Computed values

- Co3NiSe7S (Cm): r2SCAN+rVV10 atomic volume 17.5 Å^3/atom
- MgCd2Se3 (P3m1): PBEsol atomic volume 27.5 Å^3/atom